Simulation summary

B2GP-PLYP-D3(BJ)//ωB97X-D3(BJ) gives gaseous W(CO)5(CNMe) (name: pentacarbonyl(methyl isocyanide)tungsten) (remark: not checked against measurements) a vertical ionization potential of 7.74 eV and an adiabatic ionization energy of 7.68 eV.
B3LYP-D4/C-PCM gives the transition state in the aqueous oxidation of the Ge-Sn bond of GeH3-SnH3 (a cluster model of GeSn) by HO2⁻ (3 further explicit waters, etchant at 1 mol/L, one-step oxidation; at this point: Ge-O forms, Sn-O forms, Ge-Sn breaks, O-O breaks and H transfer) a Ge(central)–Sn(leaving) bond length of 2.753 Å, an imaginary-mode frequency ν_i (magnitude) of 503 cm⁻¹, a Ge···O distance for the bond being formed of 2.206 Å and a forming bond–leaving group bond angle of 56 degrees.
rev-vdW-DF2 gives the reaction MoO(NH2)(OH)* → MoO(NH)(OH)* + H* on Mo/N-terminated β-Mo2N(001) (remark: the program warned about an electronic state) a N–H distance in the transition state, breaking bond of 1.41 Å, a magnitude of the TS imaginary frequency with the slab atoms held fixed of 1304 cm⁻¹, a net adsorbate charge at the transition state from Bader analysis of -1.00 e and a ZPE correction to E_a,fwd of -0.20 eV.
rev-vdW-DF2 predicts that an adlayer of atomic Si on Si-terminated NiSi2(111) (1.15 nm² cell) has a surface work function at 15.6 adsorbates/nm² of 4.77 eV and a q_Bader per adsorbate (average, 15.6 nm⁻²) of 0.04 e.